Simulation summary

Compound & Space group & System & Theory & Surface energy σ [J/m^2] \\
\hline
N2 V3(11-23) slab & R-3c & - & DFT-r2SCAN & 2.23 \\
GeI2Cl2 & C2/c & (001) surface & r2SCAN+rVV10 & 0.09 \\
cubic perovskite CsCaCl$_{3}$(310) slab & - & - & r2SCAN+rVV10 & 0.42 \\
Tl3PmS3 & P21/m & (20-1) surface & r2SCAN+rVV10 & 0.27 \\